First-principles data

BEEF-vdW predicts that the (100) surface of LaCo2Ga5 (Immm) (4.0 Å film) has a work function of 3.98 eV.
HSE06 predicts that a substitutional aluminum impurity at the silicon site in monoclinic KEuSiS$_{4}$ (P2$_{1}$/m) (1 in 4) has a maximum local spin moment of 6.612 μ_B.
optB88-vdW gives a substitutional bromine impurity at the selenium site in rhombohedral Pd$_{3}$Se$_{2}$ (R3) (1 in 14) (remark: doubtful: it includes the strain energy of another functional's geometry) a ΔE$_{sub}$ of 0.51 eV.
HSE12 predicts that a neutral B interstitial in Pd3Cu13 (Amm2) (32-atom cell) has an average DOS within approximately ±0.4 eV of the Fermi level of 0.180 states/eV per atom.
HISS predicts that the (010) face of monoclinic KAsF$_{6}$ (C2/m) (11.5 Å film) has a theoretical VBM–CBM gap of 9.60 eV.
HSE06 predicts that the (10$\bar{1}$0) face of hexagonal Zr$_{6}$GeSb$_{2}$ (P$\bar{6}$2m) (19.5 Å film) has an average DOS within approximately ±0.2 eV of the Fermi level of 0.459 states/eV per atom.
PBEsol predicts that cubic MoMnIrSi (F$\bar{4}$3m) has a cell volume per atom of 13.1 A^3/atom.
vdW-DF2 predicts that Ti3Nb3GeSi2 (P-62m) has a theoretical VBM–CBM gap of 0.00 eV.